DFT results

Task: estimate the DFT-HSE06 result for GaAl2AsP2 (Cm).
Answer: calculated smallest direct gap 2.410 eV and hole mass (harmonic mean over directions) 0.279 m_e

Task: estimate the DFT-HSE06 result for BeZn2Se3 (P3m1).
Answer: calculated smallest direct gap 2.974 eV

Q: What does HSE06+D3(BJ) give for AsSeCl (P2_1/m)?
A: The calculated smallest direct gap is 1.432 eV, the hole mass (harmonic mean over directions) is 1.030 m_e, the shear modulus (Hill average) is 12.14 GPa, the Young's modulus (Hill average) is 31.52 GPa and the Poisson's ratio (Hill average) is 0.298.

Task: estimate the MS-B86bl result for In3AlN3P (Cm).
Answer: calculated smallest direct gap 0.358 eV

Task: estimate the DFT-PBEsol result for GaAl2BP4 (R3m) (+2.4% equibiaxial strain in (0001)).
Answer: calculated smallest direct gap 0.772 eV

Q: What does GW (G0W0@r²SCAN) give for AgRhPbS4 (Imma)?
A: The calculated smallest direct gap is 0.600 eV.

Task: estimate the DFT-HSE06 result for ordered ZnS0.25Se0.75 (P-43m).
Answer: calculated smallest direct gap 2.598 eV

Q: What does AM05 give for Rb2Ag2SeTe (P-6m2) (on the lattice of K2Ag2SeTe) (remark: doubtful: the gap is so narrow that the bands may be crossed or inverted)?
A: The calculated smallest direct gap is 0.027 eV.

Task: estimate the DFT-HSE06 result for Sr4AsP11 (P1) (on the lattice of Ba4AsP11).
Answer: calculated smallest direct gap 2.171 eV

Task: estimate the DFT-r2SCAN result for ordered Sn0.5Si0.5O2 (Pmn2_1).
Answer: calculated smallest direct gap 2.881 eV

Q: What does GW (G0W0@HSE06) give for GeSi2 (P-3m1) (+1% biaxial strain in the (0001) plane, other dimensions held)?
A: The calculated smallest direct gap is 1.943 eV.

Task: estimate the DFT-r2SCAN result for Cd2Sn2As2BiSb (C2) (P = 1 GPa) (remark: doubtful: the gap is so narrow that the bands may be crossed or inverted).
Answer: calculated smallest direct gap 0.058 eV